Calculated properties

| Crystal | Symmetry | Functional | Remark | Energy of mixing from Ti4MoNi and Nb4MoNi in the P4/mmm structure [meV/atom] |
|---|---|---|---|---|
| TiNb3MoNi | I4/mmm | r²SCAN+rVV10 | doubtful: the cell and its end members may not have kept one structure | -50.41 |